Calculated properties

1. clean Ru(0001) surface, band of the O-C stretch of CH2 bonded to O and Ru (mixed with the wag of CH2 bonded to O and Ru; one mode per cell) at the reacting site after the step OMe* → H2C=O* + H* (earlier: OMe is adsorbed alone), cell area 1.0 nm²: rev-vdW-DF2 (remark: not checked against measurements; the product may have lower forms) IR intensity per cell with the field normal to the surface 2.2 km/mol
2. a-InGaZnO₄ (6.9 OH/nm²), band of the O-H stretch of OH bonded to Ga (2 modes per cell) at the reacting site before the step O-H* + O-AlCl2* → (O)2AlCl* + HCl (earlier: AlCl3 monomer binds at O-H and loses Cl as HCl), cell area 1.2 nm²: DFT (PBEsol) (remark: not checked against measurements; one small patch, and a learned potential made the glass; other bonds also changed, which the equation doesn't show) IR intensity per cell with the field normal to the surface 20 km/mol
3. amorphous SiO2 with 4.1 OH per nm², band of the Hf-N stretch of N bonded to two C and Hf (one mode per cell) at the reacting site after the step (O)2Hf(NEtMe)2* + H2O → (O)2Hf(NEtMe)(OH)* + HNEtMe (earlier: Hf(NEtMe)4 binds at O-H and loses NEtMe as HNEtMe, then the grafted group loses NEtMe as HNEtMe to another O-H), 1.5 nm² cell: DFT (PBEsol) (remark: not checked against measurements; one small patch, and a learned potential made the glass; the product may have lower forms; less sure, as it couples to atoms that were held) IR intensity per cell with the field normal to the surface 0.0 km/mol
4. unpassivated Si(100) reconstructed into asymmetric dimers with p(2×2) periodicity, band of the Si-O stretch of O bonded to Mo and Si (one mode per cell) at the reacting site after the step MoO2Cl2 → MoO2Cl* + Cl*, cell area 1.2 nm²: rev-vdW-DF2 (remark: not checked against measurements; the product may have lower forms) IR intensity per cell with the field normal to the surface 16 km/mol
5. hydroxylated m-HfO₂(001) with 7.6 bridging OH/nm², band of the bend of OH bonded to three Hf (the higher in wavenumber of 2 such; one mode per cell) at the reacting site before the step O-H* + O-HfCl3* → (O)2HfCl2* + HCl (earlier: HfCl4 binds at O-H and loses Cl as HCl; one surface proton had also moved), cell area 1.1 nm²: rev-vdW-DF2 (remark: not checked against measurements) IR intensity per cell with the field normal to the surface 69 km/mol
6. β-Si₃N₄(0001) surface terminated with 6.0 NH₂ and 6.0 NH per nm², band of the wag of NH2 bonded to Hf and Si (mixed with the twist of NH2 bonded to Hf and Si; the highest in wavenumber of 3 such; one mode per cell) at the reacting site after the step N-H* + HfCl4 → N-HfCl3* + HCl, cell area 1.5 nm²: DFT (PBEsol) (remark: not checked against measurements; the product may have lower forms) IR intensity per cell with the field normal to the surface 50 km/mol
7. hydroxyl-terminated α-Al₂O₃(0001) (15.3 μ-OH/nm²), band of the symmetric C-H stretch of CH3 bonded to O (2 modes per cell) at the reacting site after the step O-H* + SiPh(OMe)3 → O-SiPh(OMe)2* + MeOH, cell area 1.4 nm²: r²SCAN+rVV10 (remark: not checked against measurements; the product may have lower forms) IR intensity per cell with the field normal to the surface 53 km/mol
8. bare AlN(101̄0), band of the antisymmetric C-H stretch of CH3 bonded to N (mixed with the C-H stretch of CH3 bonded to N; the 2nd highest in wavenumber of 3 such; 7 modes per cell) at the reacting site after the step Hf(NMe2)4 → Hf(NMe2)3* + NMe2*, cell area 0.9 nm²: r²SCAN+rVV10 (remark: not checked against measurements; the product may have lower forms) IR intensity per cell with the field normal to the surface 65 km/mol
9. p(2×2)-O on Ir(111) at a quarter monolayer in fcc hollows, band of the Ru-C stretch of CH bonded to two C and Ru (mixed with the skeletal bend at CH bonded to two C and Ru; one mode per cell) at the reacting site after the step RuCp2 → Ru(C5H5)* + C5H5*, cell area 1.0 nm²: r²SCAN+rVV10 (remark: not checked against measurements; the product may have lower forms) IR intensity per cell with the field normal to the surface 0.0 km/mol